Formula, System, Theory, Remark, Quadrupole coupling C_Q of ⁷¹Ga [MHz], Field-gradient asymmetry η
amorphous InGaZnO4, "Ga atom (bonded to 4 O; 3.87 Å from the defect) at interstitial H (charge -1; as a hydroxyl; nearest metals Zn at 2.2 Å, Zn at 2.3 Å, Ga at 2.4 Å, In at 2.7 Å and In at 3.0 Å)", DFT (r2SCAN), "such values missed their lab check; a learned potential made the glass; it may ionize in a larger cell; metals trap two of the electrons, and in HSE06 such forms are almost never as stable as charge +1; includes a lasting rearrangement of the glass", 14.1, 0.75